Crystal  System  Functional  Remark  Initial-state Zn 1s binding-energy shift (relative to its element's mean in the defect-free film) [eV]  Initial-state Zn 1s binding-energy shift (relative to the same atom without the defect) [eV]
amorphous form of InGaZnO$_4$  Zn atom (bonded to 4 O; 2.10 Å from the defect) at interstitial H (charge -1; as a hydroxyl; nearest metals Zn at 2.1 Å, Ga at 2.4 Å, In at 2.5 Å, Zn at 2.6 Å and Zn at 2.7 Å)  r2SCAN meta-GGA  not checked against measurements; a learned potential made the glass; metals trap two of the electrons, and in HSE06 such forms are almost never as stable as charge +1; includes a lasting rearrangement of the glass; without the cell's charged background, about 0.2 eV higher per unit of positive charge; with the core hole its sign may differ  0.20  0.58